First-principles data

## Zn4CuGaO6 (space group P2/m)
SevenNet-l3i5 (machine-learned potential) results
lowest zone-center optical phonon frequency (negative if imaginary): -123.8 cm^-1

## body-centered cubic Ru
DFT (r2SCAN) results
mean density of states in a window of roughly ±0.2 eV centred on EF: 1.848 states/eV per atom
mean Fermi speed: 3.906 10⁵ m/s

## Ga2AlAs2Bi (space group I-4m2), on the lattice of Ga2AlAs2Sb
PBEsol+D3(BJ) results
calculated band gap: 0.00 eV

## α-quartz GeO2 (space group P3121)
DFT (PBE) results
density: 4.021 g cm⁻³
lattice parameter a: 5.086 Å
c-axis lattice parameter: 5.787 Å
experiment: density = 4.25 g/cm³ (hexagonal, 298 K), a = 4.987, c = 5.652 Å (α-quartz type, 299 K)

## AgBr2Cu (space group R3m), +1.5% uniaxial strain along [0001]
DFT (PBE) results
lattice parameter a: 4.150 Å
c-axis lattice parameter: 21.75 Å
density: 5.085 g cm⁻³
avg. NN distance rNN: 2.534 Å
shortest center-to-vertex distance in the Ag coordination polyhedron: 2.687 Å
longest Ag–X distance (X = first-shell neighbor): 2.731 Å

## RuNiGeSi (space group Pm)
DFT (r2SCAN) results
remark: doubtful
mean density of states in a window of roughly ±0.2 eV centred on EF: 0.206 states/eV per atom

## NbO5Ta (space group Pmn21), -1.5% biaxial strain in the (010) plane
HSE06@PBE results
calculated minimum direct band gap: 4.889 eV

## orthorhombic AgF2, +3% biaxial strain in the (001) plane, other dimensions held
optB88-vdW results
mean density of states in a window of roughly ±0.4 eV centred on EF: 0.519 states/eV per atom
strain-induced change in total energy: 9.363 meV/atom
average in-plane stress (tensile positive): 4.078 GPa